According to HSE12s, a neutral W vacancy defect in W2TiMoTe8 in P-6m2 (supercell size: 36 atoms) has an average DOS within approximately ±0.4 eV of the Fermi level of 0.350 states/eV per atom.
At the DFT (r2SCAN) level, a neutral Mg vacancy defect (site 1 of 5) in Mg13Co in C2/m (supercell size: 28 atoms) shows an average DOS within approximately ±0.4 eV of the Fermi level of 0.420 states/eV per atom.